DFT-PBEsol run on tetragonal Ti2Ru (P4/mmm, No. 123), Au substituting for Ru, substitution level 1/8 finished: substitutional energy = 1.05 eV
vdW-DF2 run on tetragonal TiRhCoIn (I-4m2, No. 119), Ni substituting for Co, substitution level 1/8 (remark: doubtful: it includes the strain energy of another functional's geometry) finished: substitutional energy = -0.01 eV
DFT-PBEsol run on monoclinic ordered Hf0.4Zr0.6C (C2/m, No. 12), B substituting for C (next to 4 Hf and 2 Zr), substitution level 1/15 finished: substitutional energy = 1.10 eV
DFT-HSE06 run on Ti5In6 (C2/m), Nb substituting for Ti (site 2 of 3), 1 in 15 finished: substitutional energy = 0.59 eV
PET-OMat-S+D3(BJ) (machine-learned potential) run on orthorhombic FeAl2 (Fddd, No. 70), Mn substituting for Fe, substitution level 1/16 finished: substitutional energy = 0.20 eV
DFT-r2SCAN run on hexagonal Zr5AlSn3 (P63/mcm, No. 193), B substituting for Al, substitution level 1/4 finished: substitutional energy = -0.34 eV
PET-MAD-S 1.6 (machine-learned potential) run on Sc4AlN5 (I4/m), Ti substituting for Sc, 1 in 12 finished: substitutional energy = 0.40 eV
DFT-r2SCAN run on orthorhombic TiMo2Ge6 (C222, No. 21), As substituting for Ge (next to 5 Ge, 2 Mo and 3 Ti), substitution level 1/24 finished: substitutional energy = 0.17 eV
DFT-HSE06 run on rock-salt InP (Fm-3m), As substituting for P, 1 in 27 (remark: doubtful: it includes the strain energy of another functional's geometry) finished: substitutional energy = -0.11 eV
DFT-PBEsol run on orthorhombic SrRh2Zn2 (Fmmm, No. 69), In substituting for Zn (5-fold site), substitution level 1/12 finished: substitutional energy = -0.38 eV
r²SCAN+rVV10 run on NiAs-type TiS, Pt substituting for Ti, substitution level 1/18 finished: substitutional energy = 3.41 eV
DFT-r2SCAN run on monoclinic Ca2Pd6Ga (C2/m, No. 12), In substituting for Pd (11-fold site), substitution level 1/24 finished: substitutional energy = -0.30 eV